Compound & Symmetry & Method & CIE 1976 lightness & CIELAB red-green coordinate a* & CIELAB b* & CIELAB chroma \\
\hline
LaMgZnAl & F-43m & r²SCAN & 82 & 0.00 & -4 & 4 \\
orthorhombic Y2Ni2Ga & No. 65 & r²SCAN & 79 & 2 & 4 & 4 \\
pyrite copper disulfide & - & r2SCAN+rVV10 & 42 & -1 & -29 & 29 \\
tetragonal Ti4Pt5Al & No. 123 & r²SCAN & 78 & 1 & 4 & 4 \\
Sc6Ru5Ir & Immm & r²SCAN & 69 & -8 & 0.00 & 8 \\
Ta3VC2As2 & P3m1 & r²SCAN & 77 & 1 & 6 & 7 \\
Sc3Ni2Al4 & P-6 & r²SCAN & 80 & -2 & 5 & 5 \\
Ba2Al7Ge & P-4m2 & r²SCAN & 82 & 0.00 & -2 & 2 \\